Computed values

Calculations on LuBiC3N6 (#146) with HSE06 yield an onset of strong absorption (10 per μm) of 4.011 eV, a reflectance at 589 nm of 12.67 %, a refractive index at 589 nm of 2.105, an extinction coefficient at 589 nm of 0.000, a refractive index at 193 nm of 1.780 and an extinction coefficient at 193 nm of 1.199. With PBEsol, we obtain for Sc3CoRh2Pt6 (C2/m) (-3.6% biaxial strain in the (001) plane) a density of states within about 0.4 eV of the Fermi level of 0.818 states/eV per atom, a spin polarisation near the Fermi level of -13.63 %, a largest spin moment on one atom of 1.156 μB, an energy relative to the unstrained cell of 62.93 meV/atom and a mean in-plane stress, positive in tension of -20.42 GPa. Calculations on Pd6TlSb (#123) with N12 yield a density of states within about 0.2 eV of the Fermi level of 0.362 states/eV per atom. With OFR2, we obtain for Y2Pt4CdGa (P-3m1) a volume of 19 Å³ per atom. Calculations on BiTiF6 (#148) with LDA yield a net magnetic moment of 0.1 μB per atom. Calculations on C6H16I2N2Pd (#15) (external pressure of 2 GPa) with HSE06 yield a calculated smallest direct gap of 2.648 eV and a hole mass (harmonic mean over directions) of 1.575 m_e. With r2SCAN, we obtain for Ga8AsP3Sb4 (C2) a density of 5.135 g/cm³, a mean distance to the nearest neighbour of 2.450 Å, a lattice constant a of 8.238 Å, a lattice constant b of 11.55 Å, a lattice constant c of 8.240 Å and a β of the conventional cell of 90.00 °. Calculations on ScAgMo2O8 (#164) with HSE06 yield a formation energy of -2.1 eV per atom. Calculations on VAlO3 (P63/mmc) (spins up-up-down-down) with PBEsol yield a largest spin moment on one atom of 1.850 μB, an energy relative to the parallel start of 0.055 meV per V atom and a density of states within about 0.4 eV of the Fermi level of 0.532 states/eV per atom. With MACE-MPA-0 (machine-learned potential), we obtain for LiSc4Ir2 (R-3m) (remark: without LO-TO splitting) a highest zone-center phonon frequency of 358 cm⁻¹. Calculations on La2YCu3O6 (#12) (under biaxial strain of -1.5% in the (001) plane) with LDA (remark: doubtful) yield a mean electron effective mass of 0.62 electron masses. With PBEsol, we obtain for ZrTiVN3 (#156) (under biaxial strain of +1.6% in the (0001) plane) a volume of 10 Å³ per atom.